Rb2HOBr (space group No. 11), under uniaxial strain of +1% in the [001] direction by r2SCAN -> longest distance from Br to its first shell of neighbours 3.921 Å, mean transverse strain -0.312 %